DFT results

When ZnBeGe<sub>2</sub>N<sub>4</sub> (Pmn2<sub>1</sub>) is calculated with HSE06, the min[E<sub>CB2</sub>(k) − E<sub>CB1</sub>(k)] for k near the CBM (HSE06, up to 5 eV) is 1.55 eV.
We ran HSE06 on AlGeTe<sub>3</sub> (P-31m) (carriers: electrons) and found that its min[E<sub>CB2</sub>(k) − E<sub>CB1</sub>(k)] for k near the CBM (HSE06, up to 5 eV) is 0.03 eV.
When Mg<sub>2</sub>GeO<sub>4</sub> (magnesium orthogermanate) (Pnma) is calculated with HSE06, the min[E<sub>CB2</sub>(k) − E<sub>CB1</sub>(k)] for k near the CBM (HSE06, up to 5 eV) is 1.52 eV.
When Nd<sub>2</sub>Pt<sub>2</sub>O<sub>7</sub> (Fd-3m) is calculated with HSE06 (remark: without spin-orbit coupling), the min[E<sub>CB2</sub>(k) − E<sub>CB1</sub>(k)] for k near the CBM (HSE06, up to 5 eV) is 0.00 eV.
When BaMg2O3 (Cmc21) is calculated with HSE06, the min[E<sub>CB2</sub>(k) − E<sub>CB1</sub>(k)] for k near the CBM (HSE06, up to 5 eV) is 0.47 eV.
When α-SrSiO3 (C2/c) is calculated with HSE06, the min[E<sub>CB2</sub>(k) − E<sub>CB1</sub>(k)] for k near the CBM (HSE06, up to 5 eV) is 1.41 eV.
When rhombohedral aluminum carbide (R-3m) is calculated with HSE06, the min[E<sub>CB2</sub>(k) − E<sub>CB1</sub>(k)] for k near the CBM (HSE06, up to 5 eV) is 1.48 eV.
We ran HSE06 on Ba<sub>3</sub>Ca<sub>2</sub>Si<sub>2</sub>N<sub>6</sub> (C2/c) and found that its min[E<sub>CB2</sub>(k) − E<sub>CB1</sub>(k)] for k near the CBM (HSE06, up to 5 eV) is 0.54 eV.
When Pr2TeO6 (P212121) is calculated with HSE06 (remark: without spin-orbit coupling), the min[E<sub>CB2</sub>(k) − E<sub>CB1</sub>(k)] for k near the CBM (HSE06, up to 5 eV) is 0.47 eV.
We ran HSE06 on ordered Cd<sub>0.25</sub>Zn<sub>0.75</sub>O (P3m1) and found that its min[E<sub>CB2</sub>(k) − E<sub>CB1</sub>(k)] for k near the CBM (HSE06, up to 5 eV) is 2.36 eV.
When GaV<sub>3</sub>O<sub>9</sub> (P2<sub>1</sub>/m) is calculated with HSE06, the min[E<sub>CB2</sub>(k) − E<sub>CB1</sub>(k)] for k near the CBM (HSE06, up to 5 eV) is 0.24 eV.
We ran HSE06 on calcite-type gallium borate (R-3c) and found that its min[E<sub>CB2</sub>(k) − E<sub>CB1</sub>(k)] for k near the CBM (HSE06, up to 5 eV) is 2.14 eV.
We ran HSE06 on ordered Ba<sub>0.5</sub>Sr<sub>0.5</sub>TiO<sub>3</sub> (I4mm) (carriers: electrons) and found that its min[E<sub>CB2</sub>(k) − E<sub>CB1</sub>(k)] for k near the CBM (HSE06, up to 5 eV) is 0.31 eV.
When Sr<sub>2</sub>InTaO<sub>6</sub> (P2<sub>1</sub>/c) is calculated with HSE06, the min[E<sub>CB2</sub>(k) − E<sub>CB1</sub>(k)] for k near the CBM (HSE06, up to 5 eV) is 0.04 eV.
We ran HSE06 on ordered BeGe<sub>0.5</sub>Si<sub>0.5</sub>N<sub>2</sub> (Pmn2<sub>1</sub>) and found that its min[E<sub>CB2</sub>(k) − E<sub>CB1</sub>(k)] for k near the CBM (HSE06, up to 5 eV) is 0.63 eV.
When cubic double perovskite BYNO is calculated with HSE06, the min[E<sub>CB2</sub>(k) − E<sub>CB1</sub>(k)] for k near the CBM (HSE06, up to 5 eV) is 0.00 eV.
When Mg<sub>2</sub>WO<sub>5</sub> (Cmcm) is calculated with HSE06, the min[E<sub>CB2</sub>(k) − E<sub>CB1</sub>(k)] for k near the CBM (HSE06, up to 5 eV) is 0.11 eV.
We ran HSE06 on MgHfN<sub>2</sub> (I4<sub>1</sub>/amd) and found that its min[E<sub>CB2</sub>(k) − E<sub>CB1</sub>(k)] for k near the CBM (HSE06, up to 5 eV) is 2.26 eV.
We ran HSE06 on Nd<sub>2</sub>MgTiO<sub>6</sub> (neodymium magnesium titanate) (P2<sub>1</sub>/c) (remark: without spin-orbit coupling) and found that its min[E<sub>CB2</sub>(k) − E<sub>CB1</sub>(k)] for k near the CBM (HSE06, up to 5 eV) is 0.03 eV.
We ran HSE06 on olivine-type Cd2GeO4 (Pnma) and found that its min[E<sub>CB2</sub>(k) − E<sub>CB1</sub>(k)] for k near the CBM (HSE06, up to 5 eV) is 1.80 eV.
When ZnBeO2 (I-42d) is calculated with HSE06, the min[E<sub>CB2</sub>(k) − E<sub>CB1</sub>(k)] for k near the CBM (HSE06, up to 5 eV) is 2.78 eV.
We ran HSE06 on ZnInAsTe (R3m) (carriers: electrons) and found that its min[E<sub>CB2</sub>(k) − E<sub>CB1</sub>(k)] for k near the CBM (HSE06, up to 5 eV) is 1.47 eV.
When Sc<sub>3</sub>GaO<sub>6</sub> (R-3) is calculated with HSE06, the min[E<sub>CB2</sub>(k) − E<sub>CB1</sub>(k)] for k near the CBM (HSE06, up to 5 eV) is 0.15 eV.
When gamma-bismuth stannate is calculated with HSE06, the min[E<sub>CB2</sub>(k) − E<sub>CB1</sub>(k)] for k near the CBM (HSE06, up to 5 eV) is 0.32 eV.
We ran HSE06 on ordered Cd<sub>0.2</sub>Zn<sub>0.8</sub>O (I-4m2) and found that its min[E<sub>CB2</sub>(k) − E<sub>CB1</sub>(k)] for k near the CBM (HSE06, up to 5 eV) is 2.02 eV.
When cubic Pb<sub>2</sub>MgTeO<sub>6</sub> is calculated with HSE06, the min[E<sub>CB2</sub>(k) − E<sub>CB1</sub>(k)] for k near the CBM (HSE06, up to 5 eV) is 1.11 eV.
When UMgPb2O6 (P21/c, No. 14) is calculated with HSE06, the min[E<sub>CB2</sub>(k) − E<sub>CB1</sub>(k)] for k near the CBM (HSE06, up to 5 eV) is 0.04 eV.
When Ca<sub>4</sub>In<sub>6</sub>O<sub>13</sub> (Iba2) is calculated with HSE06, the min[E<sub>CB2</sub>(k) − E<sub>CB1</sub>(k)] for k near the CBM (HSE06, up to 5 eV) is 1.63 eV.
When Ba<sub>4</sub>Lu<sub>6</sub>O<sub>13</sub> (Iba2) is calculated with HSE06, the min[E<sub>CB2</sub>(k) − E<sub>CB1</sub>(k)] for k near the CBM (HSE06, up to 5 eV) is 0.98 eV.
We ran HSE06 on TlBiO3 (R3c) and found that its min[E<sub>CB2</sub>(k) − E<sub>CB1</sub>(k)] for k near the CBM (HSE06, up to 5 eV) is 1.26 eV.
When Cd<sub>2</sub>Sb<sub>2</sub>O<sub>7</sub> (cadmium pyroantimonate) (Fd-3m) is calculated with HSE06, the min[E<sub>CB2</sub>(k) − E<sub>CB1</sub>(k)] for k near the CBM (HSE06, up to 5 eV) is 2.95 eV.
When CaCrO4 (I41/amd) is calculated with HSE06, the min[E<sub>CB2</sub>(k) − E<sub>CB1</sub>(k)] for k near the CBM (HSE06, up to 5 eV) is 0.38 eV.